{"formula": "SrC2-II", "sg": "C2/c", "case": "(111) surface, ending in C over Sr", "xc": "DFT (r2SCAN)", "displacement of surface carbon atoms away from the middle of the slab [Å]": -0.19}
{"formula": "silver titanium oxide (Ag2Ti4O9)", "sg": "C2/m", "case": "Cl_O, site 4i at 0.48 0 0.14", "xc": "r²SCAN with HSE06 band edges", "number of unpaired electrons (q = +1)": 0.00, "number of unpaired electrons (q = 0)": 1}
{"formula": "Ca3BN3", "sg": "P4/mmm", "case": "Fe_Ca, site 1a at 0 0 0", "xc": "hybrid DFT (HSE06)", "charge-state transition level (+1/0) referenced to the VBM [eV]": 0.47, "charge-state transition level (+1/0) under the CBM [eV]": 0.85}
{"formula": "Na(H3PO4)(H2PO4)", "sg": "P21/c", "case": "(001)-oriented surface, terminated by H (out of HO2), with O (out of PO), H, O, P (out of PO), 2 O (out of HO2) and HO2 beneath, from the bulk band edges", "xc": "DFT (r2SCAN)", "CBM depth below vacuum [eV]": 1.05}
{"formula": "NiSi2", "sg": "Fm-3m", "case": "(110) surface, ending in NiSi2 over NiSi2", "xc": "DFT (r2SCAN)", "average surface stress (fxx + fyy)/2 (positive in tension) [N/m]": 3.9}
{"formula": "scandium selenide (Sc5Se6)", "sg": "C2/m", "case": "V_Se⁰, site 4i at 0.25 0 0.75, Se-rich", "xc": "DFT (r2SCAN)", "ΔEf [eV]": 4.41}
{"formula": "Ba3ZnRu2O9", "sg": "P63/mmc", "case": "(0001) surface, ending in half a plane of Zn over 3 O", "xc": "DFT (r2SCAN)", "sphere-integrated magnetic moment of the topmost ruthenium atoms [Bohr magnetons]": 1.31}
{"formula": "strontium indium niobium oxide (Sr2InNbO6)", "sg": "P21/c", "case": "N_O, site 4e at 0.19 0.21 0.46, in the growth that favours it most", "xc": "r²SCAN with HSE06 band edges", "remark": "further charges may be stable", "defect formation energy ΔHD,q (q = +3, EF = EV) [eV]": -1.87, "defect formation energy ΔHD,q (q = +2, EF = EV) [eV]": -0.50, "defect formation energy ΔHD,q (q = +1, EF = EV) [eV]": 1.33, "defect formation energy ΔHD,q (q = 0, EF = EV) [eV]": 2.90, "defect formation energy ΔHD,q (q = -1, EF = EV) [eV]": 4.82}